We ran r2SCAN meta-GGA on LaAcO2Se [I4mm, tetragonal] and found that its electron mass (in the ab plane) is 0.53 m_e and its electron mass (along c) is 2.4 m_e.
We ran r2SCAN meta-GGA on Zr2CuB2 [Cmmm, orthorhombic] and found that its states at the Fermi level per eV per atom of its element (Zr 4d) is 0.72, its states at the Fermi level per eV per atom of its element (Cu 3d) is 0.20 and its states at the Fermi level per eV per atom of its element (B 2p) is 0.14.
When Tl2MnCl2F2 [I4/mmm, tetragonal] is calculated with r²SCAN+U+rVV10, the formation energy is -1.90 eV/atom.
When LuBiO3 [C2/c] is calculated with r2SCAN meta-GGA, the nearest neighbours (Bi–O) is 2.14 Å and the nearest neighbours (Lu–O) is 2.18 Å.
When Mg3CrHf2N6 [C2/m] is calculated with r2SCAN meta-GGA, the states at the Fermi level per eV per atom of its element (Cr 3d) is 1.31, the states at the Fermi level per eV per atom of its element (Hf 5d) is 0.042 and the states at the Fermi level per eV per atom of its element (N 2p) is 0.27.
We ran r2SCAN meta-GGA on Y6C2O2N [C2/m, monoclinic] and found that its unscreened plasma energy of free electrons is 2.79 eV, its least unscreened plasma energy over polarisations is 2.60 eV, its lowest plasmon is 12.03 eV, its sunlight absorbed by an opaque piece is 67 %, its daylight through a 10 nm film is 54 % and its width of hyperbolic range is 0.00 eV.
We ran r2SCAN meta-GGA on NbFeRhZn [F-43m, cubic] and found that its nearest neighbours (Fe–Zn) is 2.63 Å, its nearest neighbours (Nb–Fe) is 2.63 Å and its nearest neighbours (Rh–Zn) is 2.63 Å.
We ran r²SCAN+rVV10 on Ba4Te3Se [Pmmm] and found that its calculated least direct gap with spin-orbit coupling is 1.69 eV.
When Gd3CoAlS7 [P6_3, hexagonal] is calculated with r2SCAN meta-GGA, the gap slope with pressure is -49.7 meV/GPa, the calculated gap slope with log volume is 3.24 eV, the calculated least direct gap slope with log volume is 1.97 eV, the log moment slope with log volume is 0.01 and the hydrostatic bulk modulus is 65.1 GPa.
We ran r2SCAN meta-GGA on Ti2Pd3Cu2 [C2/m, monoclinic] and found that its elastic constant (C11) is 285 GPa, its elastic constant (C12) is 138 GPa, its elastic constant (C13) is 118 GPa, its elastic constant (C22) is 225 GPa, its elastic constant (C23) is 172 GPa and its elastic constant (C33) is 219 GPa.
We ran r2SCAN meta-GGA on LiAgCl2 [I-42d, tetragonal] and found that its field gradient Vzz (Li) is -0.006 ×10²¹ V/m², its field gradient's asymmetry (Li) is 0.00, its quadrupole coupling size (Li) is 0.0058 MHz, its highest NQR line (Li) is 0.0029 MHz, its field gradient Vzz (Ag) is 2.23 ×10²¹ V/m² and its field gradient's asymmetry (Ag) is 0.00.
We ran r2SCAN meta-GGA on Na4TaN3 [Ibca, orthorhombic] and found that its nearest neighbours (Ta–N) is 1.92 Å and its nearest neighbours (Na–N) is 2.35 Å.
When Ba10N5ICl4 [R-3m, rhombohedral] is calculated with r²SCAN+rVV10, the hole mass (in the ab plane) is 2.0 m_e and the hole mass (along c) is 4.9 m_e.
We ran r²SCAN+rVV10 on AuS [C2/m] and found that its mean Bader charge (Au) is 0.27 e and its mean Bader charge (S) is -0.27 e.
When Pd6Sn2Ge [P-62m] is calculated with r2SCAN meta-GGA, the plasma frequency is 4.78 eV, the rms Fermi velocity is 8.49 ×10⁵ m/s, the resistivity times mean free path is 18.7 ×10⁻¹⁶ Ω m², the lowest plasma frequency is 4.52 eV, the highest plasma frequency is 5.26 eV and the resistivity times mean free path along best axis is 15.4 ×10⁻¹⁶ Ω m².
When Ni2Rh4GaAl [P4/mmm, tetragonal] is calculated with r2SCAN meta-GGA, the mean Bader basin volume (Ni) is 10.3 Å³, the mean Bader basin volume (Rh) is 16.7 Å³, the mean Bader basin volume (Ga) is 10.7 Å³ and the mean Bader basin volume (Al) is 5.2 Å³.
When Ca2Zn5Si3 [P4mm, tetragonal] is calculated with r2SCAN meta-GGA, the interband ε2 (3 eV) is 22 and the interband ε2 (5 eV) is 7.6.
When CsCaTaS4 [P21/m] is calculated with r²SCAN+rVV10 shifted to the HSE06 gap, the refractive index at 589 nm (nearly perpendicular to the ab plane) is 2.22, the refractive index at 589 nm (along b) is 2.25 and the refractive index at 589 nm (at 7° from a) is 2.29.
When Li4Sc3USe8 [R-3m] is calculated with r2SCAN meta-GGA, the site moments (Sc) is 0.08 μB and the site moments (U) is 2.42 μB.
We ran r2SCAN meta-GGA on Pd8CuTe2 [Immm, orthorhombic] and found that its electrons per atom (filled shells, Te 5p) is 3.9 and its band centre from the Fermi level (filled shells, Te 5p) is -5.24 eV.
We ran r2SCAN meta-GGA on Mn2Pt9In [P4/mmm, tetragonal] and found that its volume is 15.4 Å³/atom.
We ran r2SCAN meta-GGA on Hf4CoGa [P4/mcc, tetragonal] and found that its quadrupole coupling size (Co) is 21.1 MHz, its highest NQR line (Co) is 4.53 MHz, its field gradient Vzz (Ga) is 6.63 ×10²¹ V/m², its field gradient's asymmetry (Ga) is 0.00, its quadrupole coupling size (Ga) is 27.4 MHz and its highest NQR line (Ga) is 13.7 MHz.
We ran r²SCAN+rVV10 on EuPd2Bi2 [P4/nmm] and found that its nearest neighbours (Pd–Bi) is 2.65 Å and its nearest neighbours (Eu–Pd) is 3.49 Å.
We ran r2SCAN meta-GGA on YRuF6 [C2/m, monoclinic] and found that its Curie Weiss temperature is -4.4 K.
When Nb3B3C [Cmcm] is calculated with r2SCAN meta-GGA, the mean Bader basin volume (Nb) is 11.8 Å³, the mean Bader basin volume (B) is 8.8 Å³ and the mean Bader basin volume (C) is 11.5 Å³.
When CuAuGa [P42/mmc] is calculated with r2SCAN meta-GGA, the interband ε2 (3 eV) is 7.8 and the interband ε2 (5 eV) is 4.9.
We ran r2SCAN meta-GGA on SrFeGe2 [P2_1/m, monoclinic] and found that its resistivity times mean free path along worst axis is 87.6 ×10⁻¹⁶ Ω m².
We ran r²SCAN+rVV10 on LaSnSb2 [P4/nmm, tetragonal] and found that its width of hyperbolic range is 0.00 eV and its mean interband ε2 from 800 to 2500 nm is 35.
When Mg2RhZn3 [R-3m] is calculated with r2SCAN meta-GGA, the electrons per atom (filled shells, Rh 4d) is 8.9, the band centre from the Fermi level (filled shells, Rh 4d) is -2.38 eV, the electrons per atom (filled shells, Zn 3d) is 10 and the band centre from the Fermi level (filled shells, Zn 3d) is -7.57 eV.
When C26H34O8 [P1, triclinic] is calculated with r²SCAN+rVV10, the distance to the next valence band is 0.55 eV.
We ran r2SCAN meta-GGA on Ba2AgGeSi2 [Fmmm, orthorhombic] and found that its electrons per atom (filled shells, Ge 4p) is 3.5, its band centre from the Fermi level (filled shells, Ge 4p) is -2.69 eV, its electrons per atom (filled shells, Si 3p) is 3.4 and its band centre from the Fermi level (filled shells, Si 3p) is -2.72 eV.
When LiNbTeO6 [R3, rhombohedral] is calculated with r2SCAN meta-GGA, the hole mass (in the ab plane) is 4.8 m_e and the hole mass (along c) is 3.0 m_e.